Computed values

## CuGeAsTe (R3m, rhombohedral)
HSE06 results
calculated energy gap: 0.0 eV

## NbTaCoO6 (P42nm, tetragonal)
r²SCAN+U results
electron effective mass m*: 2.30 m0

## chromium antimonate (CrSbO4) (P21/c, monoclinic)
r²SCAN+U results
me* at 8° from the (100) plane normal: 0.50 m0
electron effective mass along a direction 8° from [001]: 0.55 m0
effective electron mass in the b direction: 0.66 m0

## ZnMg2Sc2 (I4/mmm, tetragonal)
r²SCAN results
lightness in the CIE L*a*b* color space: 83
CIELAB red-green coordinate a*: 1
b* coordinate in CIELAB colour space: 7
CIELAB chroma C*: 7

## FrLiN2H4 (P6222, hexagonal)
r²SCAN shifted to the HSE06 gap results
energy at which direct absorption first reaches 1 per micrometre: 3.27 eV
calculated absorption onset relative to the band gap: 0.07 eV
energy at which direct absorption first reaches 10 per micrometre: 5.34 eV
α_dir(589 nm): 0.00 per μm
η_max of an ideal 0.5 μm thick solar cell (direct transitions only): 2.2 %

## Hf4Rh3Cu (I4/mmm)
r²SCAN results
hafnium 5d density of states at the Fermi energy per eV per hafnium atom: 0.71
rhodium 4d density of states at the Fermi energy per eV per rhodium atom: 0.59
copper 3d density of states at the Fermi energy per eV per copper atom: 0.079

## Ga4Pd7La3 (C2/m, monoclinic)
r²SCAN results
⟨q_Bader⟩(La): 1.55 e
⟨q_Bader⟩(Pd): -0.74 e
⟨q_Bader⟩(Ga): 0.13 e

## plumbous oxide (PbO) (P212121, orthorhombic)
HSE06 results
calculated energy gap: 2.8 eV
expt.: PbO (tetragonal, P4/nmm): band gap = 1.9 eV (indirect)

## ZnCe6Si2S14 (P3, trigonal)
r²SCAN shifted to the HSE06 gap results
static refractive index n(0): 2.35
electronic contribution to the dielectric constant: 5.51
refractive index at 589 nm: 2.44
long-wavelength Δn: 0.003
optical anisotropy Δn (589 nm): 0.004
Abbe no.: 19

## Y6C2I7 (C2/m, monoclinic)
r²SCAN+rVV10 results
average Bader volume per Y atom: 16.3 Å3
average Bader volume per C atom: 22.6 Å3
average Bader volume per I atom: 42.3 Å3

## Rh2NiW (Pmmn, orthorhombic)
r²SCAN results
average Bader volume per W atom: 13.1 Å3
average Bader volume per Ni atom: 10.7 Å3
average Bader volume per Rh atom: 14.7 Å3

## Sr2MnP3O11 (P21/c, monoclinic)
r²SCAN+U results
density-of-states mass of conduction electrons: 2.5 m0
conduction band effective density of states Nc at 300 K: 9.7e+19 per cm³
energy difference from the first conduction band to the next with the same spin: 0.00 eV
energy separation to the opposite-spin conduction band minimum: 2.35 eV
mh: 4.3 m0
density of states effective mass of holes: 4.3 m0

## ZnC2O4·2H2O (C2/c)
r²SCAN+rVV10 results
electron occupation of the 3d subshell per zinc atom: 10
DOS-weighted average of E − E_VBM over occupied Zn 3d states: -3.82 eV
electron occupation of the 1s subshell per hydrogen atom: 0.4
DOS-weighted average of E − E_VBM over occupied H 1s states: -7.21 eV
electron occupation of the 2p subshell per carbon atom: 1.9
DOS-weighted average of E − E_VBM over occupied C 2p states: -6.56 eV

## Nb2NiCu (P4/mmm)
r²SCAN results
wavelength at the reflectance minimum: 500 nm
dip reflectivity R_dip: 49 %

## beta-SrGeP2O8
r²SCAN results
abs(CQ) for Ge: 18.1 MHz
highest ν_NQR(Ge): 2.98 MHz
principal EFG component Vzz at the P site: -3.01 ×10²¹ V/m²
P quadrupolar asymmetry parameter ηQ: 0.01

## AuYCaSe3 (Cmcm, orthorhombic)
r²SCAN results
principal EFG component Vzz at the Ca site: -1.12 ×10²¹ V/m²
Ca quadrupolar asymmetry parameter ηQ: 0.71
abs(CQ) for Ca: 1.11 MHz
highest ν_NQR(Ca): 0.225 MHz
principal EFG component Vzz at the Y site: 3.36 ×10²¹ V/m²
Y quadrupolar asymmetry parameter ηQ: 0.20